amorphous InGaZnO4, O atom (bonded to 3 In; 3.67 Å from the defect) at an O vacancy holding two H (charge +2; as one H on metal and a hydroxyl; the missing O was bonded to 2 In, 1 Ga and 1 Zn; nearest metals Ga at 2.0 Å, In at 2.2 Å, Zn at 2.5 Å, In at 2.5 Å and Zn at 3.2 Å) by HSE06 on r²SCAN geometries (remark: such values missed their lab check; a learned potential made the glass) → nuclear quadrupole coupling constant C_Q of ¹⁷O 5.77 MHz